Simulation summary

GGA-PBEsol run on kyawthuite (bismuth antimonate), under +3.6% shear between [010] and [001] finished: average nearest-neighbour interatomic distance = 2.022 angstrom, smallest first-neighbour distance of oxygen = 1.963 angstrom, maximum first-shell O–neighbour separation r_max = 2.319 angstrom
SevenNet-l3i5 (machine-learned potential) run on Cu3S2Se [P-6m2], -3% isotropic strain within the (0001) plane finished: mean atomic volume = 17.3 Å^3/atom
r2SCAN+D3(BJ)-ATM run on WMoS4 [P-6m2] finished: ΔEf = -1.03 eV atom⁻¹
MACE-MPA-0 (machine-learned potential) run on LiHgB2C2 [P-3m1] (remark: doubtful: it relaxed to a cell whose proportions differ from the given one's by over 8%) finished: mean atomic volume = 11.9 Å^3/atom
GFN1-xTB (tight binding) run on Pb6SSe3Te2 [Pm], uniaxial strain ε = +1.5% along [001] finished: strain energy = 0.243 meV/atom, uniaxial tensile stress (negative in compression) = 0.059 GPa
HSE06@PBE run on CsKMgSe2 [P-4m2] finished: calculated band gap = 2.39 eV
HSE run on lanthanum disilicate [P21/m], +1% isotropic strain within the (001) plane finished: calculated min. direct gap = 6.668 eV
r²SCAN run on lead titanate [Amm2], same cell size and shape as PbZrO3 finished: hole effective mass (harmonic mean over directions) = 0.710 m_e
GGA-PBEsol run on Ni3Ga [Pm-3m] finished: bulk elastic modulus = 206 GPa
MACE-MPA-0 (machine-learned potential) run on MgHg4S5 [I-4m2], same cell size and shape as CdHg4S5 finished: shear modulus (VRH average) = 16.46 GPa, polycrystalline Young's modulus (Hill) = 43.87 GPa, stiffness matrix element C11 = 71.84 GPa, stiffness matrix element C12 = 21.79 GPa, stiffness matrix element C13 = 37.58 GPa, stiffness matrix element C33 = 54.64 GPa
PBEsol+D3(BJ) run on Li2LaIn [Fm-3m] finished: ΔEf = -0.37 eV atom⁻¹
PBE+D3(BJ) run on ZnSnO2 [P4mm] (remark: doubtful) finished: hole effective mass (harmonic mean over directions) = 1.174 m_e